monoclinic VSnSSe3 (space group Pm), two-dimensional crystal, number of layers: 1; BEEF-vdW; electron work function: 5.79 eV
MgY3Pd2CuAl2 (space group Amm2), (010) surface, 18.5 Å film; vdW-DF-C09; electron work function: 2.63 eV